First-principles data

formula & system & functional & Co–Cl separation for the bond that undergoes scission in the reaction [Å] & MBO(Co–Cl) for the bond broken during the reaction & Si–H separation for the bond that undergoes scission in the reaction [Å] & MBO(Si–H) for the bond broken during the reaction & r_Co–H (bond formed during the reaction) [Å] & Mayer bond order of the new Co–H bond made by the reaction \\
\hline
intermediate minimum on the potential energy surface for the gas-phase ligand exchange CoCl$_{2}$ + SiH$_{2}$Cl$_{2}$ → CoHCl + SiHCl$_{3}$ & quartet, with both the old and the new bonds, off the path & ωB97X-D3(BJ) & 2.41 & 0.46 & 1.59 & 0.60 & 1.73 & 0.35 \\